GaZnCu2Te4 in I-42m, No. 121, In-on-Zn substitution, 1 in 4; GGA-PBEsol; ΔE_sub -0.11 eV
CoAu5, (101) film, about 11 Å thick ({331} on the underlying cubic axes), with Ni for the outermost Au; HSE; calculated band gap 0.00 eV
WPd9Zn2 in P4/mmm; MS-PBEl; DOS near E_F (about ±0.4 eV) 0.668 states/eV per atom
SnCd2O4 in C2/m, No. 12, (110)-oriented surface, 12.5 Å film; HISS+SOC (remark: doubtful: it includes the strain energy of another functional's geometry); surface energy σ 0.57 J/m^2
VTeI in P2_1/m, No. 11; LDA; largest local spin magnetic moment μ_spin 1.868 Bohr magnetons
L21 AlFeCo2, Mn-on-Co substitution, 1 in 16; r²SCAN; ΔE_sub 0.64 eV
GeS2 in P4_2/nmc, No. 137, Cr-on-Ge substitution, 1 in 8; HSE06+D3(BJ); calculated widest band gap in the vicinity of the Fermi level 0.859 eV; calculated HOMO-LUMO gap 0.859 eV; net μ_spin per cell 2 Bohr magnetons; largest local spin magnetic moment μ_spin 2.107 Bohr magnetons; vs experimental value: undoped GeS2 (phase not stated): band gap 3.4 eV
CoCrV2 in P4/mmm, No. 123, neutral missing Cr atom, 32-atom cell; r²SCAN (remark: doubtful); DOS near E_F (about ±0.4 eV) 0.795 states/eV per atom; spin polarization around the Fermi energy 58.63 %; net μ_spin per cell 9.227 Bohr magnetons; largest local spin magnetic moment μ_spin 1.355 Bohr magnetons
PtK2H4 in P4_2/mnm, No. 136, (100)-oriented surface, 5.6 Å film; MS2 (remark: doubtful: it includes the strain energy of another functional's geometry); surface energy σ 0.22 J/m^2
ordered Hf2TiSi1.5Ge0.5 in Cm, No. 8; GGA-PBEsol; DOS near E_F (about ±0.4 eV) 0.663 states/eV per atom; alloy formation enthalpy from the C2/m parent compounds Hf2TiSi2 and Hf2TiGe2 11.07 meV per atom
SrH4O2Cl2 in C2/c, No. 15, Se-on-Cl substitution, 1 in 8; RS-DDH (remark: doubtful); calculated widest band gap in the vicinity of the Fermi level 3.505 eV
PtIr2Fe, (100)-oriented film, about 8 Å thick; HSE; net spin moment 1.10 μB/atom
Cu5Pt2Ge in Pbam, No. 55, (100)-oriented surface, 7.9 Å film; r²SCAN; DOS near E_F (about ±0.2 eV) 0.282 states/eV per atom
MoNb8, (110)-oriented film, about 14 Å thick, with Ti for the outermost Nb; HSE (remark: doubtful); workfunction 4.00 eV
CoHf4P in P4/mcc, No. 124, (101)-oriented surface, 6.1 Å film; HSE (remark: doubtful: it includes the strain energy of another functional's geometry); surface energy σ 1.93 J/m^2
PdRuLa2 in Fm-3m, No. 225, (110)-oriented surface, 12.6 Å film; HSE; calculated band gap 0.00 eV
CoCuBaF6 in C2, No. 5, (100)-oriented surface, 8.4 Å film; HSE (remark: doubtful); CBM depth below vacuum 5.76 eV
RuCo6 in R-3m; GGA-PBEsol; lattice parameter a 2.506 Å; unit cell dimension c 42.22 Å
Ta5Sb in P2/m; SevenNet-l3i5 (machine-learned potential) (remark: doubtful: it relaxed to a cell whose proportions differ from the given one's by over 8%); atomic volume 18.7 Å3/atom
Sn6GeSi3 in P1, neutral Si vacancy (next to 1 Ge and 3 Si), 30-atom cell, from the pure elements; GGA-PBEsol (remark: doubtful: a label or description may not fit the structure that was computed); energy of formation 1.09 eV
AlBP2 in Pmn2_1, No. 31, (100)-oriented surface, 8.6 Å film; GGA-PBEsol; ionisation energy 5.30 eV
CaCoS2O8 in C2/m, neutral H interstitial, 36-atom cell; vdW-DF2; net μ_spin per cell 8 Bohr magnetons; largest local spin magnetic moment μ_spin 2.438 Bohr magnetons
ordered Ga0.5Al0.5P0.5Sb0.5 in P2/m, No. 10; PET-OMat-S+D3(BJ) (machine-learned potential); compression modulus 54 GPa
Al4ScY3 in P4/mmm, No. 123; AM05; DOS near E_F (about ±0.2 eV) 0.391 states/eV per atom